Computed values

At the DSH level, BaTiAs2O8 (C2/m) shows a computed widest gap near the Fermi level of 6.392 eV and a computed gap between filled and empty levels of 6.392 eV.